dried amorphous SiO2, with strained, exposed Si and 1.4 free OH per nm², GeH4 adsorbed, 1.45 nm² cell | ωB97M-V//r²SCAN+rVV10 (remark: not checked against measurements; one patch of a glass that a learned potential made; the slab has a lower form) | energy of molecular adsorption, with negative values meaning bound -0.35 eV